Calculated properties

compound & symmetry & system & functional & remark & result \\
\hline
hexagonal cadmium monosulfide & - & (11$\bar{2}$0)-oriented surface, 8.3 Å film & DFT (PBEsol) & - & average distance from each atom to its closest neighbor 2.469 Å; film thickness measured between the outermost atomic centers 6.517 Å; closest atom–atom distance 2.443 Å \\
HfSnSiGeO8 & Cm & - & DFT (PBE) & - & m$_e$* 0.41 m₀ \\
Ga3 Sn1 & - & (010)-oriented slab, about 8 Å thick (on the ordered crystal's own axes), with Pb for the outermost Sn & revPBE+D3(BJ) & - & calculated band gap 0.00 eV \\
ordered NaTa$_{0.5}$Nb$_{0.5}$O$_3$ & P4/mmm & - & MACE-MPA-0 (machine-learned potential) & - & elastic stiffness c44 72.70 GPa; maximum zone-centre phonon frequency ω$_{max}$ of the modelled cell 897.7 cm-1; Hill-averaged Poisson ratio 0.269; longitudinal sound speed in the polycrystalline material 7.631 km s⁻¹; transverse wave speed c$_T$ in a polycrystalline solid 4.293 km s⁻¹; θ$_D$ from the mean sound velocity 608.6 K \\
Mo1 Nb1 S4 & C2/m & atomically thin sheet, 2 layers & DFT (LDA) & - & work function φ 6.27 eV \\
C1 N2 Nb3 & Immm & (001)-oriented surface, 14.1 Å film & DFT (PBE) & - & work function φ 3.33 eV \\
Fe2 Ta1 & Fd$\bar{3}$m & neutral Fe vacancy, 24-atom cell & DFT (PBEsol) & - & mean radial shift ⟨Δr⟩ of the defect's first neighbours (negative if inward) -0.075 Å; displacement d$_{max}$ of the most displaced host atom 0.081 Å \\
Co1 Fe1 & R$\bar{3}$m & (11$\bar{2}$0)-oriented surface, 6.2 Å film & DFT (PBEsol) & doubtful & DOS within ~0.2 eV of E$_F$ 1.277 states/eV per atom; spin polarization near the Fermi level -64.77 % \\